{"compound": "TiSi2", "space_group": "Fddd", "system": "free-standing 0.57 nm diameter [010] nanowire, with a the shortest axis and c the longest, 15 atoms per repeat, as Ti5Si10", "method": "r2SCAN", "remark": "this method missed its lab check on elements' work functions; partly reconstructed from the ideal cut; counted from a Fermi level inside its gap", "work function [eV]": 4.47}
{"compound": "fluorosilicate glass (SiOF) with 7% F (modelled as Si36F8O68)", "system": "one Kr atom, at one cell's lowest site, centred 3.35 Å from the nearest atom of the undisturbed glass, closest contact Kr to F 3.39 Å", "method": "rev-vdW-DF2 on r2SCAN+rVV10 geometries", "remark": "not checked against measurements; the glass is a bond-switching model", "binding energy of the dissolved species in the host (free gas as zero, negative if bound) [eV]": -0.27}
{"compound": "bixbyite indium sesquioxide", "space_group": "Ia3̄, No. 206", "system": "Cu replacing In (CuIn), charge 0, spin 1, on the In site with 6 O at a mean 2.18 Å, about S6 symmetry, nucleus: In with 6 O at 2.18 to 2.19 Å, 5.07 Å from the atom with the most spin, mean of 6 alike", "method": "DD-PBE0 on HSE06 geometries", "quadrupolar coupling constant CQ of ¹¹⁵In [MHz]": 154, "net spin within the atom's Voronoi cell [electrons]": 0.000}
{"compound": "rhombohedral antimony tritelluride", "system": "Al replacing Sb (AlSb), using elemental reference phases for the atomic chemical potentials", "method": "r2SCAN+rVV10 with HSE06 band edges", "remark": "an unsure finite-size correction; not checked against measurements", "midgap formation energy [eV]": -0.64, "most stable charge state with the Fermi level at midgap [e]": 0.00}
{"compound": "second transition state in the aqueous cleavage of the Si-H bond of Si(OSiH3)3-H (a cluster model of silicon's native oxide) by two HF", "system": "3 further explicit waters, etchant at 1 mol/L, its parts already together, associative path; at this point: Si-H breaks and 2 H transfers", "method": "ωB97M-V/SMD//B3LYP-D4", "Wiberg bond index of the Si–H bond to the leaving group": 0.34, "IAO atomic charge at the Si centre [e]": 1.83, "IAO-derived partial atomic charge on the H being displaced [e]": -0.24}
{"compound": "formation of Mo(CO)₃* and CO* from Mo(CO)₄* on (101̄1)-oriented hexagonal MoSi₂ with a terminating Si layer", "method": "harmonic transition-state theory on RPBE//rev-vdW-DF2", "log10 k_fwd (s⁻¹) at 200 °C": 12.1, "log10 k_fwd (s⁻¹) at 300 °C": 12.4, "log10 k_fwd (s⁻¹) at 400 °C": 12.6, "lg(k_rev/s⁻¹) at 300 °C, site-normalised, unit coverages": 1.6}
{"compound": "amorphous InGaZnO4", "system": "O atom (bonded to 1 In, 1 Ga and 1 Zn; to 1 In, 1 Ga and 2 Zn without the defect; 2.66 Å from the defect) at an O vacancy holding one H (charge +1; as H on metal; the missing O was bonded to 1 In, 1 Ga and 1 Zn; nearest metals Ga at 1.7 Å, Zn at 2.1 Å, In at 2.3 Å, Zn at 2.8 Å and Zn at 3.0 Å)", "method": "r2SCAN", "remark": "not checked against measurements; a learned potential made the glass; without the cell's charged background, about 0.2 eV higher per unit of positive charge; with the core hole its sign may differ", "O 1s binding energy shift without final-state effects, relative to the O average in the defect-free film [eV]": 0.16, "initial-state contribution to the O 1s binding energy shift, referenced to the same atom with no defect present [eV]": 0.33}
{"compound": "hydrogen-passivated germanium (001) surface with 2×1 periodicity", "system": "neutral C atom on Ge's site, 1.28 nm² surface cell", "method": "HSE06-D3(BJ)//r2SCAN+rVV10", "remark": "r2SCAN+rVV10 missed its lab check", "E_seg(9→1), top layer, negative = favourable [eV]": -1.38, "second-layer (first subsurface layer) segregation energy, referenced to the ninth layer, negative if favourable [eV]": -0.40, "third-layer segregation energy between the dimer rows, referenced to the ninth layer, negative if favourable [eV]": 0.50, "segregation energy from layer 9 to layer 3 (beneath a dimer row), negative if favorable [eV]": -0.58, "energy of the atom in the fourth layer between the dimer rows relative to the ninth layer [eV]": 0.34, "E_seg(9→4), site below a dimer row, negative = favourable [eV]": -0.40}
{"compound": "cobalt metal", "space_group": "P6₃/mmc, No. 194", "system": "N diffusing interstitially, FM", "method": "r2SCAN on rescaled RPBE geometries", "remark": "the same calculation in RPBE missed its lab check on diffusivities; this functional tends to overestimate metals' moments", "migration energy for three-dimensional diffusion excluding zero-point energy [eV]": 1.53, "ZPE-corrected 3D migration barrier (ZPE from RPBE) [eV]": 1.51}
{"compound": "beta-trisilicon tetranitride", "system": "O replacing N (ON), charge -2, spin 1/2, on the N site with 3 Si at a mean 1.74 Å, about C1 symmetry, nucleus: Si with 4 N at 1.73 to 1.74 Å, 3.1 Å from the atom with the most spin", "method": "r2SCAN on HSE06 geometries", "remark": "this charge is never the stable one", "net spin within the atom's Voronoi cell [electrons]": 0.017}
{"compound": "Hf-doped In₂O₃ (Ia-3, 6.25% of In sites substituted, 1.9×10²¹ cm⁻³)", "system": "dopants: neutral and periodic, site neighbors: 6 O, lattice: undoped r2SCAN, site symmetry: 2, SOC: off", "method": "r2SCAN", "remark": "not checked against measurements; another form is close in energy, and other methods may prefer it", "free-electron density normalized to the dopant density (n/N_dop)": 1}
{"compound": "Ru(OH) → Ru + OH (gas phase)", "method": "PBE0-D3(BJ)//ωB97X-D3(BJ)", "remark": "not checked against measurements; an atom's spin-orbit lowering may be too small", "ΔE_diss(0 K) [eV]": 3.19}